An O atom (neighbours Ga at 1.83 Å (which has 3 O), Zn at 2.00 Å (4 O), Zn at 2.07 Å (4 O), Ga at 2.13 Å (5 O); 2.98 Å from the defect) at an O vacancy (charge +1; the missing O was bonded to 2 Ga and 1 Zn; nearest metals Ga at 1.7 Å, Ga at 1.7 Å, Zn at 2.2 Å, Zn at 2.7 Å and Zn at 3.6 Å) in amorphous Ga-Zn-O with Ga:Zn = 1:2 was studied in LAK on r2SCAN geometries (remark: not checked against measurements; a learned potential made the glass; this form is never the stable one in HSE06), where its ¹⁷O isotropic hfcc equals -32.7 MHz, its principal ¹⁷O HFCC (smallest in magnitude) equals -18.6 MHz, its ¹⁷O hyperfine tensor eigenvalue of second-largest magnitude equals -19.2 MHz and its largest-magnitude ¹⁷O A-tensor principal component equals -60.3 MHz.